Simulation summary

With r2SCAN, we obtain for rutile CrO2 (space group P42/mnm) a shear modulus of 125 GPa and an E-modulus of 321 GPa.

With r2SCAN, we obtain for Ti7Pt8InSi8 (space group F-43m) a shear modulus of 57 GPa and an E-modulus of 154 GPa.

Calculations on Cu2Ni3Mo2O10 (space group R-3m) with r2SCAN+U yield a shear modulus of 25 GPa and an E-modulus of 67 GPa.

Experiment gives Ta0.2W0.8 (alloy, Im-3m) a Young's modulus of 321 GPa (polycrystal, powder metallurgy, read from smoothed curve). With PBEsol, we obtain for TaW4 (space group I4/m) a shear modulus of 138 GPa and an E-modulus of 360 GPa.

Calculations on Al4MgCaSr4N8 (space group C2, #5) with r2SCAN yield a shear modulus of 56 GPa and an E-modulus of 142 GPa.

With r2SCAN+rVV10, we obtain for Bi3Li8Rb4 (space group P-3m1, #164) a shear modulus of 5 GPa and an E-modulus of 13 GPa.

With r2SCAN, we obtain for Pt8CsSi8 (space group P4/m, #83) a shear modulus of 57 GPa and an E-modulus of 150 GPa.

With r2SCAN, we obtain for Hf2PdN (space group P4/nmm) a shear modulus of 93 GPa and an E-modulus of 241 GPa.

Calculations on UCaO4 (space group R-3m, #166) with r2SCAN+rVV10 yield a shear modulus of 70.3 GPa and an E-modulus of 184 GPa.

Calculations on SrNaBO3 (space group P21/c, #14) with r2SCAN yield a shear modulus of 40 GPa and an E-modulus of 104 GPa.

With r2SCAN, we obtain for KYHf2Te2O12 (space group P-3) a shear modulus of 37 GPa and an E-modulus of 94 GPa.

With r2SCAN+rVV10, we obtain for In3La9C2 (space group P-3m1, #164) a shear modulus of 32 GPa and an E-modulus of 79 GPa.

Calculations on Li3CuHgZnSnSiS8 (space group P2) with r2SCAN yield a shear modulus of 21 GPa and an E-modulus of 56 GPa.

Calculations on Zn5InGaO8 (space group P21/m) with r2SCAN yield a shear modulus of 49 GPa and an E-modulus of 132 GPa.

With PBEsol, we obtain for GaY4Te3 (space group P2/c, #13) a shear modulus of 35 GPa and an E-modulus of 89 GPa.

With r2SCAN, we obtain for Mg3Si2 (space group P4/mbm, #127) a shear modulus of 39 GPa and an E-modulus of 98 GPa.

With r2SCAN+U, we obtain for Fe8Sr11BaO24 (space group P4mm, #99) a shear modulus of 59 GPa and an E-modulus of 153 GPa.

With r2SCAN, we obtain for Hf15MoC16 (space group P63/mmc) a shear modulus of 197 GPa and an E-modulus of 469 GPa.

With r2SCAN, we obtain for Sn6PdHo2 (space group Cmmm, #65) a shear modulus of 40 GPa and an E-modulus of 101 GPa.

With r2SCAN, we obtain for Hf5Sc5C2N8 (space group R-3m, #166) a shear modulus of 187 GPa and an E-modulus of 444 GPa.

Calculations on GaNaSe2 (space group I4/mcm, #140) with r2SCAN yield a shear modulus of 14 GPa and an E-modulus of 37 GPa.

Calculations on Bi2SeS2 (space group Pnma, #62) with r2SCAN+D4 yield a shear modulus of 17 GPa and an E-modulus of 43 GPa.

Calculations on NiCo2 (space group P-3m1, #164) with r2SCAN yield a shear modulus of 107 GPa and an E-modulus of 276 GPa.

Calculations on Ni3(HNO3)2(NO3)6 (space group P21/c) with r2SCAN+U+rVV10 yield a shear modulus of 11 GPa and an E-modulus of 30 GPa.